DFT results

Br⁻ + RuO2Br⁺ ion-pair channel of gas-phase RuO2Br2 under electron impact by r²SCAN-D4//ωB97X-D3(BJ) (remark: not checked against measurements; a ground state's spin is unsure) → thermochemical threshold energy at 0 K 8.79 eV
the gas-phase ion-pair formation e⁻ + HCN → CN⁻ + H⁺ + e⁻, parent molecule: hydrogen cyanide by ωB97M-V//ωB97X-D3(BJ) (remark: not checked against measurements) → thermochemical threshold energy at 0 K 14.91 eV
gas-phase ion-pair formation e⁻ + Cu(NH2)(acac) → Cu(acac)⁺ + NH2⁻ + e⁻, acac: acetylacetonato by B2GP-PLYP-D3(BJ)//ωB97X-D3(BJ) (remark: not checked against measurements) → thermochemical threshold energy at 0 K 9.43 eV
gas-phase ion-pair formation e⁻ + Rh(iPr-amd)(CO) → Rh(iPr-amd)⁻ + CO⁺ + e⁻, iPr-amd: N,N'-diisopropylacetamidinato by B2GP-PLYP-D3(BJ)//ωB97X-D3(BJ) (remark: not checked against measurements; a ground state's spin is unsure) → thermochemical threshold energy at 0 K 16.34 eV
the gas-phase ion-pair formation e⁻ + BMeCl → BCl⁻ + CH3⁺ + e⁻ by PBE0-D3(BJ)//ωB97X-D3(BJ) (remark: not checked against measurements) → thermochemical threshold energy at 0 K 12.91 eV
gas-phase dissociative electron attachment e⁻ + SnMe3(OSiH3) → SnMe3⁻ + SiH3O by PBE0-D3(BJ)//ωB97X-D3(BJ) (remark: not checked against measurements) → thermochemical threshold energy at 0 K 2.74 eV
the gas-phase dissociative electron attachment e⁻ + TaH2F3 → TaHF3 + H⁻ by ωB97M-V//ωB97X-D3(BJ) (remark: not checked against measurements) → thermochemical threshold energy at 0 K 2.02 eV
gas-phase dissociative electron attachment e⁻ + c-C4H7F → C4H6F (SMILES F[C]1CCC1) + H⁻, parent molecule: fluorocyclobutane by CCSD(T)//ωB97X-D3(BJ) (remark: not checked against measurements) → thermochemical threshold energy at 0 K 3.52 eV
gas-phase ion-pair formation e⁻ + SiMe2(vinyl) → SiMe(vinyl)⁺ + CH3⁻ + e⁻ by B2GP-PLYP-D3(BJ)//ωB97X-D3(BJ) (remark: not checked against measurements) → thermochemical threshold energy at 0 K 10.24 eV
ion-pair production in the gas phase (e + Ni(CO)4 → CO⁺ + Ni(CO)3⁻ + e) by ωB97M-V//ωB97X-D3(BJ) (remark: not checked against measurements) → thermochemical threshold energy at 0 K 14.30 eV
gas-phase dissociative electron attachment e⁻ + TeMe(SH) → Te(SH)⁻ + CH3 by CCSD(T)//ωB97X-D3(BJ) (remark: not checked against measurements) → thermochemical threshold energy at 0 K 0.13 eV
the gas-phase dissociative electron attachment e⁻ + EtOH → CH2OH⁻ + CH3, parent molecule: ethanol by PBE0-D3(BJ)//ωB97X-D3(BJ) (remark: not checked against measurements) → thermochemical threshold energy at 0 K 3.98 eV
gas-phase DI channel e⁻ + BrF5 → 2e⁻ + BrF4⁺ + F by CCSD(T)//ωB97X-D3(BJ) (remark: not checked against measurements) → thermochemical threshold energy at 0 K 13.18 eV
the gas-phase ion-pair formation e⁻ + MoMe(CO)2 → Mo(CO)2⁺ + CH3⁻ + e⁻ by B2GP-PLYP-D3(BJ)//ωB97X-D3(BJ) (remark: not checked against measurements) → thermochemical threshold energy at 0 K 9.74 eV
gas-phase DEA reaction RuFCl + e⁻ → RuCl⁻ + F by PBE0-D3(BJ)//ωB97X-D3(BJ) (remark: not checked against measurements) → thermochemical threshold energy at 0 K 3.48 eV
gas-phase dissociative ionization e⁻ + Si(SiMe3)Cl2 → Si(SiMe3)Cl + Cl⁺ + 2 e⁻ by CCSD(T)//ωB97X-D3(BJ) (remark: not checked against measurements) → thermochemical threshold energy at 0 K 16.56 eV
gas-phase reaction e + SbClBr → SbCl + Br⁺ + 2e by CCSD(T)//ωB97X-D3(BJ) (remark: not checked against measurements) → thermochemical threshold energy at 0 K 14.28 eV
F⁻ production by DEA to gas-phase CF3CHFCHF2 with CHF2CHCF3 as the neutral fragment, parent molecule: 1,1,1,2,3,3-hexafluoropropane by ωB97M-V//ωB97X-D3(BJ) (remark: not checked against measurements) → thermochemical threshold energy at 0 K 1.37 eV
gas-phase dissociative ionization e⁻ + SiMe3(dmae) → SiMe2(dmae) + CH3⁺ + 2 e⁻, dmae: 2-dimethylaminoethoxo by PBE0-D3(BJ)//ωB97X-D3(BJ) (remark: not checked against measurements) → thermochemical threshold energy at 0 K 13.76 eV
neutral loss of PF3 on electron ionization of gaseous Ru(PF3)4 (products: Ru(PF3)3⁺ + PF3 + 2 e⁻) by r²SCAN-D4//ωB97X-D3(BJ) (remark: not checked against measurements) → thermochemical threshold energy at 0 K 9.31 eV
Cl⁻ + NiCl(OH2)⁺ ion-pair channel of gas-phase NiCl2(OH2) under electron impact by B2GP-PLYP-D3(BJ)//ωB97X-D3(BJ) (remark: not checked against measurements) → thermochemical threshold energy at 0 K 7.86 eV
the gas-phase dissociative electron attachment e⁻ + PbOF → PbF + O⁻ by CCSD(T)//ωB97X-D3(BJ) (remark: not checked against measurements) → thermochemical threshold energy at 0 K 1.28 eV
ion-pair production in the gas phase (e + W(CO)3 → CO⁺ + W(CO)2⁻ + e) by PBE0-D3(BJ)//ωB97X-D3(BJ) (remark: not checked against measurements) → thermochemical threshold energy at 0 K 15.35 eV
gas-phase DEA reaction CoI(CO)2 + e⁻ → Co(CO)2⁻ + I by r²SCAN-D4//ωB97X-D3(BJ) (remark: not checked against measurements; a ground state's spin is unsure) → thermochemical threshold energy at 0 K 1.71 eV